Crystal & Space group & Functional & Result \\
\hline
monoclinic Mo$_{5}$UO$_{16}$ & P2, monoclinic & r2SCAN+U & Mo–O nearest-neighbor distance 1.69 Å; U–O nearest-neighbor distance 2.06 Å \\
orthorhombic AlZnSr & Cmce, orthorhombic & DFT (r2SCAN) & optical reflectivity R at 450 nm 29 %; optical reflectivity R at 550 nm 56 %; optical reflectivity R at 633 nm 73 %; optical reflectivity R at 650 nm 74 % \\